First-principles data

crystal  case  theory  remark  result
(2×2) phase of fcc-site O on Ir(111) at 1/4 ML coverage  C atom (bonded to 3 C and Ir) of intact adsorbed (1,3-cyclohexadiene)(methylcyclopentadienyl)iridium, areal coverage of 0.98 per square nanometer  r²SCAN on r²SCAN+rVV10 geometries  -  ground-state partial charge on C from Bader analysis -0.03 e; C Bader charge (core-hole state, incl. hole charge) -1.20 e; Bader electron gain ΔN of the adsorbate in response to core ionization (overestimates the transferred charge) 0.62
clean Co(0001)  C atom (bonded to 3 H and C) of intact adsorbed EtSH, areal coverage of 1.19 per square nanometer  r²SCAN on r²SCAN+rVV10 geometries  at best metastable, as a reacted form is lower; the hole is probably overscreened in this small cell  C Bader charge (core-hole state, incl. hole charge) -1.11 e; Bader electron gain ΔN of the adsorbate in response to core ionization (overestimates the transferred charge) 0.50